Simulation summary

Task: estimate the r²SCAN result for orthorhombic Pca2₁ HfO2 ((101) film at +2% biaxial strain, single domain, axis 1 the long one and 3 along the polarization as counted from fluorite) (remark: not checked against measurements).
Answer: piezoelectric coefficient e33 -1.49 C/m2, piezoelectric coefficient e31 -2.81 C/m2, piezoelectric coefficient e32 -1.64 C/m2, piezoelectric coefficient e15 -0.45 C/m2 and piezoelectric coefficient e24 0.62 C/m2

Q: What does B2GP-PLYP-D3(BJ)//ωB97X-D3(BJ) give for the gas-phase dissociative electron attachment e⁻ + BH(OMe) → B(OMe) + H⁻ (remark: not checked against measurements)?
A: The thermochemical threshold at 0 K is 1.88 eV.

Task: estimate the PBE0-D3(BJ) result for gaseous ReCp(CO)2(PF3).
Answer: electric dipole moment 4.86 D, HOMO eigenvalue -6.89 eV, computed HOMO–LUMO gap 6.25 eV, zero-point correction 298.3 kJ mol⁻¹, S°(298 K) 502 J/(mol K) and harmonic wavenumber of the strongest infrared band 2042 cm-1

Q: What does r2SCAN+rVV10 give for the reaction Al-O + H2O → Al-OH + H-O of one molecule with one Al-O bond in Al2SiO5 with an amorphous structure (at one 1.8 Å bond picked as typical, with the attacked Al bonded to 4 O, and the leaving O to 3 Al at angles of 123° and 127° to the bond) (remark: this method missed its lab check on reaction energies; a learned potential made the glass; other bonds change too; the search is unsure in glasses with a metal; the attacked bond doesn't fully break)?
A: The Gibbs free energy of reaction at 25 °C with each gas at 1 bar is 1.40 eV, the Gibbs free energy of reaction at 400 °C with each gas at 1 bar is 2.07 eV and the Gibbs free energy of reaction at 900 °C with each gas at 1 bar is 2.93 eV.

Task: estimate the r2SCAN+rVV10 result for GaMe3 adsorbed on Ge(100)-(2×1), with one OH and one H on each dimer, and every OH on the same side of the row (coverage 0.78 per nm², intact) (remark: at best metastable, as a reacted form is lower in r2SCAN+rVV10).
Answer: q_ads (Bader, net) -0.06 e and VL shift upon adsorption 0.35 eV

Q: What does RPBE give for H at the (10-13)[1-210] symmetric tilt grain boundary in hcp Ru (one solute atom per 0.67 nm²) (remark: only its sign in r2SCAN was checked against measurements)?
A: The Rice-Wang change in work of separation per solute atom, solute at its most stable site on either fracture surface (negative if embrittling) is -0.65 eV.

Task: estimate the r2SCAN+rVV10 result for Gd,Sc-codoped m-ZrO2 (P21/c), 6.25% Gd and 6.25% Sc per cation site, compensating V_O on 3.12% of O sites (stress-free, one quasi-random Zr28Gd2Sc2O62 cell).
Answer: cell angle beta 98.7 deg and cell volume per cation 35.43 Å^3

Task: estimate the r²SCAN result for interstitial H in amorphous InGaZnO4 (cooled at 270 K/ps) (mean over O sites bonded to 1 In + 3 Zn) (remark: a learned potential made the glass; not checked against measurements).
Answer: relative site energy versus the average O site (q = +1) -0.11 eV